First-principles data

HSE06@PBE predicts that the (11-20) surface of Ca2SbBr (P-6m2) (10.6 Å film) has an electron affinity of 2.68 eV.
PBE gives WMoGe2Si2(110) surface (C2/m, monoclinic) (9.1 Å film) a surface energy of 1.77 J/m2.
PBEsol predicts that Li2MnO2(0001) surface (P-3m1, trigonal) (5.2 Å film) (remark: doubtful) has an electron affinity of 1.45 eV.
r2SCAN gives ordered Zr0.5Hf0.5Si(010) surface (P21/m, monoclinic) (3.8 Å film) (remark: doubtful: it includes the strain energy of another functional's geometry) a surface energy of 1.98 J/m2.